Calculated properties

tetragonal GeSe₂ [I-42d, tetragonal], Pt_Ge, 1/16 substitution | WC (remark: doubtful) | theoretical maximum bandgap in the neighbourhood of the Fermi energy 0.623 eV [measured: undoped GeSe2 (amorphous): optical gap = 2.18 eV (298 K, Tauc gap)]